Formula & Space group & Functional & Result \\
\hline
Cl$_2$IYb & C2/m, monoclinic & r2SCAN+rVV10 & calculated least direct gap 0.11 eV; calculated band gap with spin-orbit coupling 0.07 eV \\
C11H11AgN2O3S & P-1 & HSE06 & calculated least direct gap 2.59 eV; calculated band gap with spin-orbit coupling 2.58 eV \\
AlNaP$_3$Sr$_2$ & C2/m, monoclinic & r2SCAN & calculated least direct gap 0.56 eV \\
Na$_3$S$_6$SbSc$_2$ & C2/m, monoclinic & HSE06 & calculated least direct gap 2.92 eV; calculated band gap with spin-orbit coupling 2.56 eV; calculated least direct gap with spin-orbit coupling 2.91 eV \\
NaYCd2O4 & I4/mmm & r2SCAN & calculated least direct gap 1.92 eV \\
AgCu$_2$F$_8$Ru & P-1, triclinic & HSE06 & calculated least direct gap 2.06 eV \\
FrHgNaSe$_2$ & Cmme, orthorhombic & HSE06 & calculated least direct gap 2.90 eV; calculated band gap with spin-orbit coupling 2.71 eV; calculated least direct gap with spin-orbit coupling 2.85 eV \\
Al$_{10}$Ba$_3$O$_{20}$Ti & C2/m, monoclinic & HSE06 & calculated least direct gap 5.24 eV; calculated band gap with spin-orbit coupling 5.11 eV \\